DFT results

We ran r2SCAN on a (311)-oriented In1 Mo1 V2 surface (Fm-3m) and found that its work function is 3.9 eV. We ran r2SCAN on a (01-12)-oriented Ti5Si2C3 MAX phase surface and found that its work function is 4.1 eV.